First-principles data

crystal	symmetry	theory	calculated energy band gap [eV]	experimental value
RhSbSe	#198	DFT-HSE06	1.19	-
K2LiAlP2	Ibam	HSE06+D3	2.81	-
Cu2InGaSe4	I-4	DFT-HSE06	1.08	-
full-Heusler Ni$_{2}$ZrSn	-	DFT-HSE06	0.00	band gap = 0 eV (Heusler, a metal, no gap)